Calculated properties

At the r2SCAN level, InGa4P3As2 in R3m shows a lattice parameter a of 3.978 angstrom, a c of 48.83 angstrom, a density ρ of 4.737 g/cc and a mean nearest-neighbour (NN) spacing of 2.395 angstrom.

According to PET-MAD-S 1.6 (machine-learned potential), HgTl2Cl2 in I4/mmm (remark: without LO-TO splitting) has a highest Γ-point phonon frequency of 141 cm^-1.

According to MACE-MPA-0 (machine-learned potential), In3AlSe6 in R3 has a bulk modulus of 58 GPa.

At the LDA level, Pd9In2Sn in P-3m1 shows a calculated band gap Eg of 0.00 eV.

According to PBEsol, cubic Cu3N (+1.5% (001) biaxial strain) (remark: doubtful: the gap is so narrow that the bands may be crossed or inverted) has a calculated band gap Eg of 0.08 eV. As measured, unstrained Cu3N (Pm-3m) has a band gap of 1.75 eV.

According to MS1, Zr3In in P63/mmc has a formation enthalpy of -0.29 eV/atom.

At the HSE06+D3 level, 4H-SnS2 in P63mc (shear strain of +3.6% between the [0001] and [1-100] directions) shows a mean nearest-neighbour (NN) spacing of 2.555 angstrom, a shortest Sn–X distance (X in the first shell) of 2.554 angstrom and a longest Sn–neighbour distance in the first coordination sphere of 2.560 angstrom.

At the DD-RSH-CAM level, Mg2CdHgSe4 in Pm shows a calculated smallest direct gap of 2.302 eV.

According to PBEsol, TiSnS4 in I-4 has a formation enthalpy of -0.68 eV/atom.

According to PET-MAD-S 1.6 (machine-learned potential), KCaAt3 in P63/mmc has a c11 of 21.15 GPa, a c12 of 6.28 GPa, a c13 of 3.26 GPa, a c33 of 19.95 GPa and a c44 of -1.28 GPa.

According to PET-OMAD-S (machine-learned potential), Ga3P2As in Imm2 has an elastic Debye temperature θD of 365.4 K.

According to optB86b-vdW, Hf2Ti2N3 in I4/mmm (remark: doubtful: it includes the strain energy of another functional's geometry) has a formation enthalpy of -1.71 eV/atom.

According to PBE0, CsRb2LiF4 in Imm2 has a calculated band gap Eg of 7.77 eV.

At the r2SCAN level, LaGe2NbO8 in I-4 shows a density ρ of 6.153 g/cc, a mean nearest-neighbour (NN) spacing of 1.845 angstrom, a lattice parameter a of 4.930 angstrom, a c of 11.22 angstrom and an average distance from the La site to its 8 nearest neighbors of 2.443 angstrom.

At the PBEsol level, fluorite-type SrCl2 (-1.5% (001) biaxial strain) shows a total energy per atom referenced to zero strain of 3.581 meV per atom and a mean in-plane stress σ∥ (positive = tensile) of -1.286 GPa.

According to SCAN+rVV10, AuCuGa2Se4 in I-4 has a volume per atom of 22.7 Å^3/atom.